DFT results

crystal; system; functional; remark; result
gas-phase dissociation AlMe3(OMe2) → AlMe2(OMe2) + CH3; -; PBE0-D3(BJ)//ωB97X-D3(BJ); not checked against measurements; ΔE_diss(0 K) 3.53 eV
atomic H adsorbed on Si-terminated CoSi2(111) precovered with 7.2 I per nm²; 1.12 nm² cell; rev-vdW-DF2; -; "adsorbate net charge from Bader charge analysis -0.42 e; adsorption-induced work function change 0.22 eV; upper end of the adsorbate's harmonic vibrational spectrum 1503 cm^-1"